compound & space group & system & functional & remark & result \\
\hline
tetragonal Pd$_{5}$AgS & P4/mmm & - & HSE06 & - & Hill shear modulus 31.98 GPa; isotropic Young's modulus in the Voigt–Reuss–Hill (VRH) scheme 89.52 GPa; elastic stiffness coefficient c$_{11}$ 196.4 GPa; elastic stiffness coefficient c$_{12}$ 157.9 GPa; elastic stiffness coefficient c$_{13}$ 103.4 GPa; elastic stiffness coefficient c$_{33}$ 221.0 GPa \\
dhcp palladium & - & - & r2SCAN & - & softest optical mode frequency at q = 0 (negative if unstable) 49.09 cm⁻¹ \\
tetragonal Sc$_{2}$AuIn & P4/mmm & - & BLYP & - & enthalpy of formation -0.6 eV/atom \\
monoclinic ordered Rb$_{0.5}$Na$_{0.5}$InBr$_{2}$ & P2/m & - & HSE06 & - & enthalpy of formation -1.3 eV/atom \\
rhombohedral CaMgBiI & R$\bar{3}$m & - & HSE06+D3 & - & calculated min. direct gap 2.170 eV \\
tetragonal Pb$_{4}$Bi$_{2}$O & I4/mmm & in the unit cell of Ca$_{4}$Bi$_{2}$O & PBEsol & - & softest optical mode frequency at q = 0 (negative if unstable) -173.5 cm⁻¹ \\
orthorhombic GaAl$_{2}$As$_{3}$ & C222 & - & GFN1-xTB (tight binding) & without LO-TO splitting & maximum zone-center phonon frequency (no LO-TO splitting) 350 cm⁻¹ \\
orthorhombic SrPdH$_{4}$ & Immm & - & HSEsol & doubtful & conduction-band effective mass 0.33 m₀ \\
trigonal MgPb$_{2}$Se$_{3}$ & P$\bar{3}$m1 & biaxially strained by +1.2% in the (0001) plane & PBEsol & - & ε$_{zz}$ (z normal to the (0001) plane) -1.197 % \\
BaSrAg2Ga2 & P-3m1 & - & PBEsol & - & elastic stiffness coefficient c$_{33}$ 39.20 GPa; elastic stiffness coefficient c$_{44}$ 12.96 GPa; orientationally averaged unscreened plasma frequency 4.428 eV; ω$_{p}$ (basal plane) 4.941 eV; ⟨ρλ⟩ (orientational average) 13.45 10⁻¹⁶ Ω m²; basal-plane ρλ 11.46 10⁻¹⁶ Ω m² \\
monoclinic Bi$_{2}$AlO$_{4}$F & C2/m & - & PBEsol & - & calculated min. direct gap 3.067 eV \\
ZrVW & Imma & - & SCAN & - & density of states N(E) averaged over approximately E$_{F}$ ± 0.2 eV 1.126 states/eV per atom \\